Calculated properties

Q: What does a mean-field microkinetic model on optB88-vdW//rev-vdW-DF2 (worse than guessing on published processes) give for thermal ALD of ruthenium films on a (0001)-oriented Ru substrate by successive exposures to (EtCp)2Ru, O₂ and H₂ (doses: 10 Pa for 2 s then 100 Pa for 10 s then 100 Pa for 10 s, with 5 s purges) (remark: this model missed its lab check; the model has no sink for the precursor's carbon, so any that stays limits growth)?
A: The lowest temperature of the ALD window (scanned from 50 to 400 °C) is 175 °C.

Q: What does DD-PBE0 on HSE06 geometries give for B_{C}-B_{C} in 4H-SiC (4H polytype, charge -1, spin 1/2, on the quasi-cubic site of C and the quasi-cubic site of C, about Cs symmetry, nucleus: Si with 3 C at 1.88 to 1.91 Å and 1 B at 1.96 Å, 1.96 Å from the atom with the most spin, mean of 2 alike) (remark: the isotropic part lacks core polarization)?
A: The isotropic ²⁹Si hyperfine coupling a is -53.6 MHz and the axial ²⁹Si hyperfine coupling b (A∥ = a + 2b) is -11.7 MHz.

Q: What does RPBE//r2SCAN+rVV10 give for a neutral Mg atom on Ga's site in GaN (0001) growth surface, 2×2, with N adatoms and H surface coverage (slab model with a 1.05 nm² lateral cell) (remark: r2SCAN+rVV10 missed its lab check; the polar slab has an unscreened field)?
A: The segregation energy from the fifth atomic layer to the third atomic layer (negative if favourable) is -0.57 eV.

Task: estimate the DFT (r2SCAN) result for an ordered alloy with scandium at a site fraction x = 1/6 on the aluminum sublattice of AlN (P6₃mc) (hexagonal wurtzite, P31m-symmetric Al₅ScN₆ cell with no net charge, shear deformation in the (10-10)[-12-10] system, otherwise stress-free).
Answer: strain energy (at 21% shear strain) 131.0 meV/atom, strain energy (at 22.3% shear strain) 144.5 meV/atom, strain energy (at 24.5% shear strain) 166.3 meV/atom and strain energy (at 28% shear strain) 200.0 meV/atom

Task: estimate the rev-vdW-DF2 result for CH₃CH(CH₃)CH₃ on Al-terminated Al₃Ti(110) (remark: this method missed its lab check).
Answer: adsorption energy (negative if bound) -0.34 eV and formation energy (against CH4(g) and H2(g)) 1.55 eV

Q: What does r2SCAN+rVV10 give for one H2 molecule in amorphous H₁₂Si₁₀₈ (a-Si:H, 10 at.% H) (most stable location in one simulation box, center-to-nearest-atom distance in undisturbed glass: 2.29 Å, shortest H···H contact: 2.27 Å) (remark: not checked against measurements; a learned potential made the glass)?
A: The solution energy (from the free gas, negative if bound) is -0.01 eV and the zero-point correction to the solution energy is 0.06 eV.

Task: estimate the RPBE//r2SCAN+rVV10 result for the reaction InCl* + F* + SiCl4(g) → InCl2* + SiFCl3(g) at a top In atom (originally bonded to 3 O and 3 F) on F-terminated bixbyite In₂O₃(111) (3.4 F nm⁻²) (periodic surface cell, 1.78 nm² in area) (remark: not checked against measurements; a state may be metastable).
Answer: reaction energy of the ligand's uptake -0.58 eV

Task: estimate the ωB97M-V//ωB97X-D3(BJ) result for dissociative electron attachment to gas-phase SiHF₂Br yielding F⁻ and SiHFBr (remark: not checked against measurements).
Answer: thermochemical threshold energy at 0 K 3.44 eV

Q: What does DFT (PBEsol) give for strontium- and titanium-codoped wurtzite AlN, with 25% and 25% of cation sites occupied, respectively (no applied stress, one SQS realization with cell contents Al₂₄Sr₁₂Ti₁₂N₄₈, uniformly poled (one domain)) (remark: the same calculation in r2SCAN+rVV10 missed its lab check)?
A: The piezoelectric constant d33 is 15.2 pm/V, the piezoelectric constant d31 is -5.3 pm/V, the piezoelectric constant d15 is -4.6 pm/V and the piezoelectric constant d33,f of a clamped film (along c) is 9.55 pm/V.

Q: What does scalar-relativistic r2SCAN give for a neutral As atom interacting with a second neutral As atom in vacuum (lowest potential curve found, separated-atom asymptote set to zero) (remark: not checked against measurements)?
A: The interaction energy (0.6 Å apart) is 973.9 eV, the interaction energy (0.7 Å apart) is 555.5 eV, the interaction energy (0.8 Å apart) is 314.6 eV, the interaction energy (0.9 Å apart) is 186.9 eV, the interaction energy (1 Å apart) is 115.6 eV and the interaction energy (1.1 Å apart) is 73.03 eV.

Task: estimate the RPBE//r2SCAN+rVV10 result for the reaction N-H* + Hf(NMe2)4 → N-Hf(NMe2)3* + HNMe2 (first ligand exchange) on GaN(10-10) passivated with NH₂ on Ga and H on N, one on each top-layer atom (slab model with a 0.99 nm² lateral cell) (remark: r2SCAN+rVV10 missed its lab check on barriers).
Answer: activation barrier (from the adsorbed state) 1.09 eV, transition-state energy (relative to the separated reactants) 2.25 eV, reverse barrier (from the adsorbed products) 0.48 eV and overall barrier (largest rise from any state to a later one, desorption included) 2.25 eV

Task: estimate the optB88-vdW//rev-vdW-DF2 result for the reaction Ir(CH2CHCH2)2* → Ir(CH2CHCH2)(CH2CCH2)* + H* on Ir(111) (remark: this method puts whole depositions too far uphill).
Answer: reaction energy (each species adsorbed separately) -0.23 eV